First-principles data

Ti₅Rh₃ intermetallic (space group P6₃/mcm, no. 193), neutral rhodium monovacancy, supercell size: 32 atoms, chemical potential limit: Ti-rich
functional: SCAN
remark: doubtful: it includes the strain energy of another functional's geometry
defect formation enthalpy ΔHf: 1.52 eV

Ag₂GeSiTe₄ (space group Fmm2, no. 42)
functional: r2SCAN
a-axis lattice constant: 8.272 Å
b: 9.856 Å
c-axis lattice parameter: 12.08 Å

Ta₂Nb₂Ru₅Co intermetallic (space group Cm, no. 8)
functional: r2SCAN
mean bond length at the Nb site for 8-fold coordination: 2.679 Å
mean bond length at the Ta site for 8-fold coordination: 2.679 Å

MnFeGa intermetallic (space group I4mm, no. 107), (110) face, 3.7 Å thick film
functional: PBEsol
electron work function: 4.63 eV

Ti₃Mo₂Co intermetallic (space group P4/mmm, no. 123), (101) face, 11.6 Å thick film
functional: r2SCAN
magnetic moment per atom: 0.12 μ_B/atom

tungsten titanium carbide (WTiC₂) (space group P31m, no. 157), tantalum on the titanium site (3-fold site), 1 out of 9
functional: BEEF-vdW
remark: doubtful: it includes the strain energy of another functional's geometry
substitutional energy: 0.02 eV

yttrium cobalt tin germanide (YCo₄Sn₂Ge₄) (space group I-42m, no. 121), (001) face, 12.5 Å thick film
functional: r2SCAN
electron work function: 4.87 eV

ScGa (space group Cmcm), (100) surface, 15.8 Å film
functional: HSE06
calculated band gap Eg: 0.00 eV